a free-standing (01-12) film of 7 cation layers cut from α (corundum, R-3c) Al2O3, indexed on a 4.8 × 4.8 × 13.0 Å cell, bare
functional: r²SCAN on r²SCAN+rVV10 geometries
remark: not checked against measurements
γ_surf (mean of both faces): 2.35 J/m²
energy relative to the bulk α (corundum, R-3c) phase: 510.3 meV per cation
absolute value of the vacuum-level discontinuity across the film: 1.90 eV

O vacancy with added N near the interface of orthorhombic Hf0.5Zr0.5O2(100) on amorphous SiO2, orthorhombic Hf0.5Zr0.5O2 side, distance to interface 1 = 0.3 Å
functional: HSE06
remark: one site in one model
spin-only total magnetic moment of the supercell, charge state +1: 0.00 μ_B
N–O bond length, the shortest bond of the N atom, in charge state +1: 1.412 Å
partial charge of the nitrogen atom from intrinsic atomic orbitals, charge state +1: -0.61 e

[111] asymmetric tilt GB, 25.9°, (-9 16 -7)/(-1 1 0), in fcc Cu
functional: RPBE
remark: not checked against measurements
GB energy: 0.8 J/m²

amorphous ternary oxide containing indium and zinc in a mole ratio of 1 to 3, Zn atom (neighbours O at 1.93, 1.96, 1.96 and 2.06 Å; nearest metal Zn at 2.63 Å; 2.61 Å from the defect) at interstitial H (charge +1; as a hydroxyl; nearest metals Zn at 2.4 Å, Zn at 2.5 Å, Zn at 2.6 Å, In at 2.7 Å and Zn at 2.8 Å)
functional: LAK on r²SCAN geometries
remark: such values missed their lab check; a learned potential made the glass; includes a lasting rearrangement of the glass
QCC C_Q for Zn-67: 26.0 MHz
quadrupolar asymmetry: 0.59

otherwise H-passivated (110) surface of Si, band of the bend of SiH bonded to three Si (2 modes per cell) at the reacting site after the step NH3(g) → NH2* + H* (at two bonded surface atoms (bare Si and bare Si)), 1.3 nm² per periodic cell
functional: r²SCAN+rVV10
remark: the product may have lower forms
intensity-weighted mean harmonic frequency: 626 cm⁻¹
harmonic frequency ω of the deuterated analog (D for H): 477 cm⁻¹

gaseous Ru(cymene)(chd), chd: 1,3-cyclohexadiene, cymene: p-cymene
functional: PBE0-D3(BJ)
dipole moment μ: 2.15 D
energy of the highest occupied molecular orbital (HOMO): -5.27 eV
theoretical energy gap between the HOMO and LUMO: 5.02 eV
zero-point energy: 891.3 kJ mol⁻¹
standard absolute entropy, 298 K: 537 J/(mol K)

tetragonal (P42/nmc) HfO2, clamped to the polar phase's (111) plane at -1% biaxial strain, in its own lowest orientation
functional: r²SCAN
remark: not checked against measurements; the tetragonal cell has distorted in this method
min(apc, bpc, cpc): 5.110 Å
intermediate pseudocubic lattice constant: 5.115 Å
length of the longest pseudocubic cell edge: 5.134 Å

amorphous Ga2O3, Ga atom (bonded to 5 O; 2.77 Å from the defect) at interstitial H (charge +1; as a hydroxyl; nearest metals Ga at 2.3 Å, Ga at 2.4 Å, Ga at 2.4 Å, Ga at 2.8 Å and Ga at 3.0 Å)
functional: LAK on r²SCAN geometries
remark: such values missed their lab check; a learned potential made the glass
⁷¹Ga quadrupolar coupling constant C_Q: -12.8 MHz

scission of the Si-N bond of Si(NH2)(OH)2-NH2 (a Si3N4 model cluster) by OH⁻ in aqueous solution, extra explicit waters: 3, etchant: 1 M, mechanism: associative
functional: LC-ωPBE-D3(BJ)/SMD//B3LYP-D4
remark: this method missed its lab check
relative free energy ΔG of the adduct INT3 at 25 °C with the separated reactants as reference: 8.1 kJ mol⁻¹
free energy of the H-transfer transition state TS4 relative to the isolated reactants at 25 °C: 27.5 kJ mol⁻¹
free energy of the adduct INT4 relative to the isolated reactants at 25 °C: 15.5 kJ mol⁻¹
ΔG for forming the fifth intermediate, an adduct, from the separate reactants at 25 °C: 13.2 kJ mol⁻¹
ΔG of the product complex vs. separated reactants (25 °C): -43.5 kJ mol⁻¹

the reaction 1/2 [CoCl2]2(g) + 5/3 SiH3CH3(g) → CoSi(s) + 2/3 SiCl3CH3(g) + 5/2 H2(g) + CH3(g)
functional: ωB97M(2) with measured sublimation enthalpies and rev-vdW-DF2's formation energy of the solid
remark: the same calculation in ωB97M-V missed its lab check
enthalpy change of the reaction at 298 K: -1.14 eV

MgO(211) (Fm-3m, No. 225), 15.4 Å slab model cleaved across an interlayer gap of 0.86 Å, relaxed with (1×1) periodicity, each face ending in Mg and O, Mg atom 1.21 Å deeper than the atom nearest the vacuum
functional: r²SCAN
atomic displacement along the outward surface normal from the bulk-truncated position: 0.00 Å
displacement parallel to the surface from the ideal bulk site: 0.06 Å
QTAIM atomic charge: 1.67 e
shortest Mg-O interatomic distance: 2.005 Å

reaction ZrCl4* + Si* → ZrCl3* + SiCl* on Si-terminated ZrSi2(021) (axes c < a < b)
functional: rev-vdW-DF2
transition-state Zr–Cl bond length for the bond being broken: 2.66 Å
d(Cl–Si) at the transition state for the incipient bond: 2.55 Å
abs(ν_imag) at the TS, rigid slab: 43 cm⁻¹
net QTAIM charge on the adsorbate in the transition state: -0.48 e
ZPE correction to Ea,fwd: -0.01 eV

isolated neutral O–Rh atom pair, lowest-energy electronic solution found, classical scattering integral over the repulsive part of the pair potential, energy as ECM
functional: scalar-relativistic CCSD(T)
remark: not checked against measurements
transport cross section at 100 eV: 2.51 Å²
transport cross section at 300 eV: 1.56 Å²
transport cross section at 1000 eV: 0.816 Å²

cyclo[CH(SiCl)CHCHCHCH](ads) → Cp(ads) + SiCl(ads) on the Si-terminated (111) surface of C54-TiSi2
functional: r²SCAN+rVV10//rev-vdW-DF2
remark: not checked against measurements; the surface itself rearranges
reaction energy E_rxn, non-interacting separate adsorbates: -0.03 eV

m-Hf0.5Zr0.5O2 (space group P21/c) with substitutional Al at 6.25% and Y at 6.25% of cation sites plus charge-compensating vacancies at 3.12% of O sites, 0 GPa, Hf14Zr14Al2Y2O62 quasirandom supercell, single configuration
functional: HSE06
remark: not checked against measurements
theoretical bandgap (counting any defect levels): 5.30 eV

reaction ZnHF(g) + e⁻ → ZnF(g) + H⁻(g)
functional: PBE0-D3(BJ)//ωB97X-D3(BJ)
remark: not checked against measurements
Eth (thermochemical, 0 K): 2.73 eV